Computed values

ZnIn2Al2O7 (R3m), (10-17) surface; r2SCAN (remark: may be polar); surface energy σ 1.57 J/m²
LaSbS (110) (I4/mmm); r2SCAN+rVV10; surface energy σ 0.76 J/m²
NiAs-type PtSn (10-10) (P6_3/mmc); PBE; surface energy σ 0.88 J/m²
La4NiN (001) (Cmc2_1); r2SCAN; surface energy σ 0.66 J/m²
Nb3Rh17 (0001) (R-3m); PBE; surface energy σ 1.78 J/m²
BaGaGeH (0001) (P3m1); r2SCAN+rVV10 (remark: may be polar); surface energy σ 0.91 J/m²
CsCu4As2 (0001) (P6_3/mmc); r2SCAN+rVV10; surface energy σ 0.53 J/m²
antiperovskite Ba3SnO (100); r2SCAN+rVV10; surface energy σ 0.77 J/m²
CsAc2Ag5Sn (P-6m2), (0001) surface, another cut; r2SCAN; surface energy σ 0.37 J/m²
CsRh3Pb5 (0001) (P6/mmm), a different cut; PBE; surface energy σ 0.20 J/m²
Ba3Y4O9 (11-26) (R3); r2SCAN; surface energy σ 1.09 J/m²
Mg3Pd5 (041) (Pbam); r2SCAN; surface energy σ 1.33 J/m²
RbNbO3 (101) (P4mm); r2SCAN+rVV10 (remark: may be polar); surface energy σ 1.49 J/m²
MgMo6S8 (100) (P-1); r2SCAN; surface energy σ 0.32 J/m²
ordered BaHf0.5Ti0.5O3 (110) (Fm-3m); r2SCAN; surface energy σ 1.32 J/m²
MgPtSi (100) (Pnma); r2SCAN; surface energy σ 1.12 J/m²
GdFeO3-type NaPaO3 (010); r2SCAN+rVV10; surface energy σ 1.23 J/m²
Mo5SiB2 T2 phase (101); r2SCAN+rVV10; surface energy σ 3.46 J/m²
YScCu2 (110) (Fm-3m); PBE; surface energy σ 1.12 J/m²
LaIrSi (210) (P2_13); r2SCAN; surface energy σ 1.44 J/m²
Hf2TcPd (111) (Fm-3m); r2SCAN+rVV10; surface energy σ 2.46 J/m²
PbMg2I6 (0001) (P-3m1); r2SCAN+rVV10; surface energy σ 0.10 J/m²
BeAlB (F-43m), (111) surface; r2SCAN+rVV10; surface energy σ 1.80 J/m²
Ti2AlN (P63/mmc), (20-23) surface; r2SCAN; surface energy σ 2.20 J/m²